Computed values

r2SCAN+rVV10 gives an isolated slab with 6 metal-atom layers built from bulk P21/c ZrO$_2$ in the (001) orientation (H$_2$O coverage of 3 per 27 Å² on each side) (remark: not checked against measurements; some molecules are loosely bound and turn easily; sensitive to the arrangement of H) an avg. O bond length (O CN = 2, higher-E$_{vac}$ side) of 2.04 Å, a mean net atomic charge from Bader analysis for oxygen bonded to 2 cations at the surface with the higher vacuum energy level of -1.28 e, an avg. O bond length (O CN = 3, higher-E$_{vac}$ side) of 2.11 Å, a mean net atomic charge from Bader analysis for oxygen bonded to 3 cations at the surface with the higher vacuum energy level of -1.31 e, an average bond length of OH bonded to 2 cations on the surface with the higher vacuum level of 2.19 Å and a mean Bader charge on OH coordinated to 2 cations on the higher-vacuum-level side of -0.70 e.